Calculations on CH3CHOH adsorbed on Ru(0001) precovered with 2.5 acac per nm² (1.59 nm² cell, acac: acetylacetonate) with rev-vdW-DF2 yield a d(C_ads–Ru_surf), shortest of 2.16 Å, a d(O_ads–Ru_surf), shortest of 2.20 Å, a longest C-H bond length in the adsorbate of 1.11 Å, a carbon–carbon bond length in the adsorbate of 1.51 Å, a r(C–O) within the adsorbate of 1.48 Å and a r(O–H) within the adsorbate of 1.01 Å.